First-principles data

crystal & space group & system & functional & remark & result & expt. \\
\hline
orthorhombic ordered ZnS$_{0.4}$Se$_{0.6}$ & #44 & - & PET-MAD-S 1.6 (machine-learned potential) & - & formation energy -0.93 eV/atom & - \\
trigonal MoW$_2$AlN$_4$ & #156 & - & mBEEF & - & volume 11.3 Å³/atom & - \\
KNaTa2O6 & Fm-3m & -3% biaxial strain in the (001) plane & HSE06 & - & calculated smallest direct gap 3.707 eV; energy relative to the unstrained cell 42.43 meV/atom; mean in-plane stress, positive in tension -19.14 GPa & - \\
tetragonal MgRhCu$_2$ & #139 & - & MACE-MPA-0 (machine-learned potential) & doubtful: it relaxed to a cell whose proportions differ from the given one's by over 8% & bulk modulus 117 GPa & - \\
SrLaRu & Cmcm & - & PBEsol & - & elastic Debye temperature 154.7 K & - \\
β-Sn & - & -3.6% uniaxial strain along [100], other dimensions held & HSE06 & without LO-TO splitting & highest zone-center phonon 142 cm-1 & Sn (β-Sn, I41/amd): highest zone-centre phonon = 126.6 cm⁻¹ (Γ5 mode, zero-pressure value of fit to pressure data, Raman spectroscopy) \\
orthorhombic FePSe & #31 & - & PBEsol & - & bulk modulus 154 GPa & - \\
chalcopyrite ZnSiN$_2$ & - & - & HSE06 & - & calculated smallest direct gap 4.784 eV & - \\
cubic MgPbF$_6$ & #225 & - & MS0 & - & electron effective mass 0.62 m_e & - \\
tetragonal AgAuAlGaSe$_4$ & #82 & - & HSE06 & - & volume 24.7 Å³/atom & - \\
orthorhombic In$_2$Al$_2$NAs$_3$ & #38 & - & LDA & - & density of states within about 0.2 eV of the Fermi level 0.137 states/eV per atom & - \\
AlB2-type MgB2 & P6/mmm & +3% uniaxial strain along [11-20] & mBEEF & - & density of states within about 0.2 eV of the Fermi level 0.215 states/eV per atom; mean Fermi velocity 8.648 10⁵ m/s; energy relative to the unstrained cell 10.84 meV/atom; uniaxial stress, positive in tension 12.71 GPa & - \\